Computed values

HfZrO4 in Pc, La on Hf's site next to La on Zr's site, polar orthorhombic phase, Hf and Zr in alternate (001) planes, charge -1, spin 1/2, about C1 symmetry, nucleus: Zr with 7 O at 2.03 to 2.26 Å, 2.26 Å from the atom with the most spin / r2SCAN on HSE06 geometries (remark: this charge is never the stable one; the defect's images may have set the spin's place; the isotropic part lacks core polarization; in a test radical the isotropic part was over 25% off the all-electron value) / ⁹¹Zr anisotropic hyperfine coupling constant b (A∥ = a + 2b) -0.51 MHz
m-ZrO2, Au replacing Zr (Au_Zr), charge 0, spin 1/2, about C1 symmetry, nucleus: Zr with 7 O at 2.08 to 2.18 Å, 2.08 Å from the atom with the most spin / r2SCAN on HSE06 geometries (remark: this charge is never the stable one; the isotropic part lacks core polarization; in a test radical the isotropic part was over 25% off the all-electron value) / ⁹¹Zr anisotropic hyperfine coupling constant b (A∥ = a + 2b) -0.52 MHz